Computed values

At the time-dependent r²SCAN level, Ba₄Ir₃O₁₀ [Cmce, orthorhombic] shows a position of the main maximum of −Im(1/ε) in TD-DFT of 28.6 eV.

According to time-dependent r²SCAN, V2Os6C [P-3m1] has a position of the main maximum of −Im(1/ε) in TD-DFT of 30.0 eV.

At the time-dependent r²SCAN level, CsAl₅S₈ [I-4m2, tetragonal] shows a position of the main maximum of −Im(1/ε) in TD-DFT of 19.7 eV.

At the time-dependent r²SCAN level, MoRe₃Si₄ [R3, rhombohedral] shows a position of the main maximum of −Im(1/ε) in TD-DFT of 23.6 eV.